DFT results

| Formula | Symmetry | Case | Functional | Remark | Result |
|---|---|---|---|---|---|
| the gas-phase dissociative ionization e⁻ + PhCHO → Ph + HCO⁺ + 2 e⁻ | - | parent molecule: benzaldehyde | B2GP-PLYP-D3(BJ)//ωB97X-D3(BJ) | this method's mean absolute error is over its lab check's limit | thermochemical threshold E_th(0 K) 12.38 eV |
| Cu | Fm-3m | Si solute substituting for Cu at the 60° dislocation with Burgers vector 1/2⟨110⟩, Burgers vector 1/2⟨110⟩, line along ⟨110⟩, glide plane (111), one defect per 7.6 Å of line | PBEsol | the same calculation in r2SCAN missed its lab check | dislocation binding energy E_b (E_b > 0 means attraction) 0.14 eV |
| a-InGaZnO (In:Ga:Zn = 2:1:1) | - | O atom (bonded to 1 Ga and 3 Zn; 3.44 Å from the defect) at interstitial H (charge -1; as a hydroxyl; nearest metals Ga at 2.4 Å, In at 2.7 Å, In at 2.9 Å, Zn at 2.9 Å and In at 3.1 Å) | LAK on r2SCAN geometries | such values missed their lab check; a learned potential made the glass; the structure isn't a minimum in HSE06; it may ionize in a larger cell; metals trap two of the electrons, and in HSE06 such forms are almost never as stable as charge +1; includes a lasting rearrangement of the glass | NQCC C_Q for ¹⁷O 4.65 MHz |
| zinc-blende GaAs | F-43m | vacancy of Ga next to interstitial H, charge -1, spin 1/2, about Cs symmetry, nucleus: As with 4 Ga at 2.45 to 2.49 Å, 4.16 Å from the atom with the most spin, mean of 2 alike | HSE06 | probably depends on the cell's size; the isotropic part lacks core polarization; in a test radical the isotropic part was over 25% off the all-electron value | isotropic hyperfine coupling to arsenic-75 15.9 MHz; axial hyperfine interaction parameter b for ⁷⁵As (where A∥ = a + 2b) 16.6 MHz |
| pair of neutral Mg and Ti atoms in vacuum | - | lowest electronic state found, classical scattering by the repulsive part of the potential, by centre-of-mass energy | scalar-relativistic PBE0 | not checked against measurements | σ_m at 100 eV 3.09 Å²; σ_m at 300 eV 1.63 Å²; σ_m at 1000 eV 0.725 Å²; σ_m at 3000 eV 0.320 Å² |
| polar orthorhombic (Pca21) Hf0.5Zr0.5O2 with La on 6.25% of the cation sites, Ce on 3.12% of the cation sites and compensating vacancies on 1.56% of the O sites | - | stress-free, one quasi-random Zr15Hf14La2CeO63 cell, single domain, axis 1 the long one and 3 along the polarization as counted from fluorite | r2SCAN+rVV10 | not checked against measurements | elastic modulus C44 84 GPa; elastic modulus C55 76 GPa; elastic modulus C66 110 GPa |
| short-circuited Ir(001)/PbTiO3(001)/Ir(001) capacitor with a tetragonal P4mm film | - | 17 cation planes thick, ending in PbO, fcc Ir strained to fit the film, abrupt single-domain model, at the interface that the polarization points away from | r2SCAN+rVV10 | not checked against measurements | film–electrode spacing, measured from the outermost cations to the first electrode plane 2.63 Å; vertical buckling in the electrode's terminating layer at the interface 0.20 Å; areal charge density σ of the nearer electrode half from Bader analysis 1.42 e/nm²; ⟨q_Bader⟩ of the film's outermost O atoms -1.07 e; maximum height of the film's O atoms above its outermost cation plane 0.57 Å |
| pristine (100) surface of TiN | - | reaction [C6H6N]* + Ru(dmbd)(CO)3 → [C6H6N]Ru(dmbd)(CO)2* + CO (Ru(dmbd)(CO)3 = tricarbonyl(2,3-dimethylbutadiene)ruthenium) at a full inhibitor layer of aniline (bound by aniline → C6H6N* + ½ H2; 4.5 per nm²), 1.78 nm² cell | r2SCAN+rVV10 | not checked against measurements; from a constrained structure, not a true saddle; its electronic state is in doubt | barrier height measured from the adsorbed state 4.79 eV |